We ran RPA on RPBE's orbitals, for r2SCAN's lowest face on Al2RhLi (space group Cmcm) and found that its surface formation energy calculated within the random-phase approximation (RPA) is 1.27 J m⁻².
We ran RPA on RPBE's orbitals, for r2SCAN+rVV10's lowest face on AlRh2Ni2NaRbSi3 (space group P4mm) and found that its surface formation energy calculated within the random-phase approximation (RPA) is 0.16 J m⁻².
We ran RPA on RPBE's orbitals, for r2SCAN+rVV10's lowest face on Zr2C (space group P-3m1) and found that its surface formation energy calculated within the random-phase approximation (RPA) is 1.48 J m⁻².
When Be2MgN2 (space group P-3m1) is calculated with RPA on RPBE's orbitals, for r2SCAN's lowest face, the surface formation energy calculated within the random-phase approximation (RPA) is 1.26 J m⁻².
We ran RPA on RPBE's orbitals, for r2SCAN+rVV10's lowest face on GaLiSe2 (space group P-4m2) and found that its surface formation energy calculated within the random-phase approximation (RPA) is 0.53 J m⁻².
When chalcopyrite BeSiN2 (space group I-42d) is calculated with RPA on RPBE's orbitals, for r2SCAN's lowest face, the surface formation energy calculated within the random-phase approximation (RPA) is 2.81 J m⁻².
When NiSc (space group Cmcm) is calculated with RPA on RPBE's orbitals, for r2SCAN's lowest face, the surface formation energy calculated within the random-phase approximation (RPA) is 1.37 J m⁻².
We ran RPA on RPBE's orbitals, for r2SCAN+rVV10's lowest face on Ni12Y2P7 (space group P-6) and found that its surface formation energy calculated within the random-phase approximation (RPA) is 1.55 J m⁻².
We ran RPA on RPBE's orbitals, for r2SCAN's lowest face on WRePt2 (space group Pmm2) and found that its surface formation energy calculated within the random-phase approximation (RPA) is 2.92 J m⁻².